Formula; Case; Theory; Remark; ¹¹⁵In NQCC (C_Q) [MHz]; Electric field gradient asymmetry parameter
InGaZnO4 with an amorphous structure; "In atom (bonded to 6 O; 3.05 Å from the defect) at interstitial H (charge -1; as a hydroxyl; nearest metals Ga at 2.7 Å, In at 2.8 Å, In at 2.8 Å, Zn at 2.9 Å and In at 2.9 Å)"; r2SCAN; "such values missed their lab check, which had only other elements; a learned potential made the glass; it may ionize in a larger cell; metals trap two of the electrons, and in HSE06 such forms are almost never as stable as charge +1; the sign means little, as η is near 1"; 164; 0.96